Computed values

Within RPBE on rescaled r2SCAN geometries, the F-P complex formed by replacing two Cu atoms with one F and one P in cubic Cu (space group #225) (108-site supercell) (remark: not checked against measurements; the two sharing one site, which wasn't tried, may be lower; only an order of magnitude, with no vibrational entropy) is found to have a log₁₀ K_pair at 100 °C (dilute-limit equilibrium ratio of pair concentration to the product of isolated-solute concentrations, all per host atom) of 3.1 and a log₁₀ K_pair at 400 °C (dilute-limit equilibrium ratio of pair concentration to the product of isolated-solute concentrations, all per host atom) of 1.7.

The Cu_Al–Cu_Al defect pair in cubic Al (space group #225) (108-site supercell) was studied in PBEsol on rescaled r2SCAN geometries (remark: not checked against measurements; takes r2SCAN's k-mesh correction, which is too large for this functional; may not be converged with the k-mesh; only an order of magnitude, with no vibrational entropy), where its log₁₀ K_pair at 100 °C (dilute-limit equilibrium ratio of pair concentration to the product of isolated-solute concentrations, all per host atom) equals 1.9 and its log₁₀ K_pair at 400 °C (dilute-limit equilibrium ratio of pair concentration to the product of isolated-solute concentrations, all per host atom) equals 1.6.